Calculated properties

[r2SCAN on HSE06 geometries] monoclinic ZrO2 in P21/c, Se on O's site, charge -1, spin 1/2, on the O site with 3 Zr at a mean 2.09 Å, about C1 symmetry, nucleus: Zr with 6 O at 2.14 to 2.27 Å and 1 Se at 2.49 Å, with the most spin (remark: hardly checked against measurements for such a metal; much of the isotropic part may be the PAW potential's error; the isotropic part is numerically unsure by about 3 MHz; the orbital term is left out, and may be large; the isotropic part lacks core polarization; in a test radical the isotropic part was over 25% off the all-electron value): isotropic ⁹¹Zr hyperfine coupling a = 46.7 MHz
[hybrid DFT (HSE06)] ZrHfO4 in Pc, complex formed by fluorine replacing oxygen and tungsten replacing hafnium, polar orthorhombic phase, Hf and Zr in alternate (001) planes, charge -1, spin 1, on the O site with 2 Hf and 1 Zr at a mean 2.11 Å, about C1 symmetry, nucleus: Zr with 7 O at 2.04 to 2.28 Å, 3.39 Å from the atom with the most spin (remark: hardly checked against measurements for such a metal; the isotropic part is numerically unsure by about 3 MHz; the isotropic part lacks core polarization): isotropic ⁹¹Zr hyperfine coupling a = -9.56 MHz